First-principles data

According to DFT-PBEsol, La4Au3Li (#25) has a density of states within about 0.4 eV of the Fermi energy of 1.016 states/eV per atom.
According to DFT-r2SCAN, the (100) facet of SrFeRhAs2 (#119) (4.0 Å film) has an average nearest-neighbor distance ⟨dNN⟩ of 2.527 angstrom, an extent of the slab's atomic coordinates along the surface normal of 3.841 angstrom and a smallest interatomic separation of 2.349 angstrom.